Simulation summary

formula  system  theory  remark  thermodynamic energy threshold E$_{thr}$ at 0 K [eV]
the gas-phase dissociative ionization e⁻ + TaF(OH) → TaF⁺ + OH + 2 e⁻  -  B2GP-PLYP-D3(BJ)//ωB97X-D3(BJ)  not checked against measurements; a ground state's spin is unsure  13.14
gas-phase dissociative ionization e⁻ + AlMe(OSiMe3) → Al(OSiMe3) + CH3⁺ + 2 e⁻  -  CCSD(T)//ωB97X-D3(BJ)  not checked against measurements  11.14
gas-phase dissociative electron attachment e⁻ + TeCl(OEt) → TeCl + OEt⁻  -  B2GP-PLYP-D3(BJ)//ωB97X-D3(BJ)  not checked against measurements  0.65
gas-phase dissociative attachment (e + YCl$_3$(AsH$_3$) → AsH$_3$ + YCl$_3$⁻)  -  ωB97M-V//ωB97X-D3(BJ)  not checked against measurements  -0.74
gas-phase ion-pair formation e⁻ + GaMe(NMe2)2 → Ga(NMe2)2⁺ + CH3⁻ + e⁻  -  ωB97M-V//ωB97X-D3(BJ)  not checked against measurements  9.46
gas-phase ion-pair formation e⁻ + In(iPr)2 → In(iPr)⁺ + iPr⁻ + e⁻  -  ωB97M-V//ωB97X-D3(BJ)  not checked against measurements  7.69
the gas-phase dissociative ionization e⁻ + Si(OMe)2(OEt) → Si(OMe)(OEt)⁺ + OCH3 + 2 e⁻  -  PBE0-D3(BJ)//ωB97X-D3(BJ)  not checked against measurements  11.05
TiI + I⁻ channel of DEA to gaseous TiI$_2$  -  B2GP-PLYP-D3(BJ)//ωB97X-D3(BJ)  not checked against measurements  0.80
gas-phase dissociative ionization e⁻ + Mo(EtCp)2 → Mo(EtCp)⁺ (rearranged) + EtCp + 2 e⁻  -  ωB97M-V//ωB97X-D3(BJ)  not checked against measurements  11.04
the gas-phase ion-pair formation e⁻ + SiMeF3 → SiF3⁻ + CH3⁺ + e⁻  -  r²SCAN-D4//ωB97X-D3(BJ)  not checked against measurements  12.04
the gas-phase ion-pair formation e⁻ + SiCl3(OCH2CF3) → SiCl2(OCH2CF3)⁺ (rearranged) + Cl⁻ + e⁻  -  PBE0-D3(BJ)//ωB97X-D3(BJ)  not checked against measurements  7.93
gas-phase ion-pair formation e⁻ + Al(vinyl)Cl2 → Al(vinyl)Cl⁺ + Cl⁻ + e⁻  -  CCSD(T)//ωB97X-D3(BJ)  not checked against measurements  8.60
gas-phase dissociative electron attachment e⁻ + SiF3(SMe) → SiF3⁻ + SMe  -  PBE0-D3(BJ)//ωB97X-D3(BJ)  not checked against measurements  1.59
gas-phase ion-pair formation e⁻ + HfF3(NMe2) → HfF3⁺ + NMe2⁻ + e⁻  -  CCSD(T)//ωB97X-D3(BJ)  not checked against measurements  11.68
gas-phase dissociative ionization e⁻ + Ir(MeCp)(C4H6) → Ir(C4H6)⁺ + MeCp + 2 e⁻  ligand: butadiene  B2GP-PLYP-D3(BJ)//ωB97X-D3(BJ)  not checked against measurements  11.92
gas-phase dissociative ionization e⁻ + CHF=CF → CHF + CF⁺ + 2 e⁻  parent molecule: 1,2-difluorovinyl radical  PBE0-D3(BJ)//ωB97X-D3(BJ)  not checked against measurements  14.23
dissociative attachment of a free electron to FeI$_2$(CO)$_3$ (gas phase, products FeI(CO)$_3$⁻ and I)  -  B2GP-PLYP-D3(BJ)//ωB97X-D3(BJ)  not checked against measurements; a ground state's spin is unsure; spin-contaminated  -1.22
gas-phase ion-pair formation e⁻ + WO2(NMe2) → WO2⁻ + NMe2⁺ + e⁻  -  ωB97M-V//ωB97X-D3(BJ)  not checked against measurements; a ground state's spin is unsure; the ion is taken intact, though it has a lower isomer  10.95
gas-phase dissociative ionization e⁻ + SiEtCl2 → SiCl2 + C2H5⁺ + 2 e⁻  -  PBE0-D3(BJ)//ωB97X-D3(BJ)  not checked against measurements  10.16
reaction BHBr$_2$(g) + e⁻ → BBr$_2$⁺(g) + H(g) + 2e⁻  -  CCSD(T)//ωB97X-D3(BJ)  not checked against measurements  11.51
OH⁺ + N + 2e⁻ fragmentation channel of gas-phase N(OH) under electron ionization  -  CCSD(T)//ωB97X-D3(BJ)  not checked against measurements  15.84
reaction SiH(NH$_2$)$_2$(g) + e⁻ → SiH(NH$_2$)(g) + NH$_2$⁺(g) + 2e⁻  -  ωB97M-V//ωB97X-D3(BJ)  not checked against measurements  13.77
gas-phase dissociative ionization e⁻ + SnMe(OMe) → SnMe + OCH3⁺ (rearranged) + 2 e⁻  -  PBE0-D3(BJ)//ωB97X-D3(BJ)  not checked against measurements  10.55
F⁻ formation from gaseous MnOF by electron-induced ion-pair dissociation, leaving MnO⁺  -  B2GP-PLYP-D3(BJ)//ωB97X-D3(BJ)  not checked against measurements  10.04
dissociative attachment of a free electron to PtH$_2$ (gas phase, products PtH⁻ and H)  -  ωB97M-V//ωB97X-D3(BJ)  not checked against measurements  1.77
dissociative attachment of a free electron to CuClBr (gas phase, products CuBr⁻ and Cl)  -  PBE0-D3(BJ)//ωB97X-D3(BJ)  not checked against measurements; the double hybrid and the other functionals disagree  1.34
gas-phase dissociative ionization e⁻ + V(OMe)3 → V(OMe)2⁺ + OCH3 + 2 e⁻  -  PBE0-D3(BJ)//ωB97X-D3(BJ)  not checked against measurements  10.34
gas-phase dissociative ionization e⁻ + ScH(vinyl)2 → ScH(vinyl) + C2H3⁺ + 2 e⁻  -  B2GP-PLYP-D3(BJ)//ωB97X-D3(BJ)  not checked against measurements  12.18
gas-phase dissociative ionization e⁻ + InH3(PMe3) → InH2(PMe3) + H⁺ + 2 e⁻  -  ωB97M-V//ωB97X-D3(BJ)  not checked against measurements  16.61
gas-phase dissociative ionization e⁻ + mmp → CH3OCH2C(CH3)2⁺ + O + 2 e⁻  parent molecule: 1-methoxy-2-methyl-2-propoxyl radical  ωB97M-V//ωB97X-D3(BJ)  not checked against measurements  10.54
gas-phase dissociative ionization e⁻ + Ta(NtBu)(NEt2)3 → Ta(NtBu)(NEt2)2 + NEt2⁺ (rearranged) + 2 e⁻  -  r²SCAN-D4//ωB97X-D3(BJ)  not checked against measurements  8.97
electron-impact ion-pair formation from gas-phase P(NH$_2$) giving P⁺ + NH$_2$⁻  -  ωB97M-V//ωB97X-D3(BJ)  not checked against measurements; a ground state's spin is unsure  12.80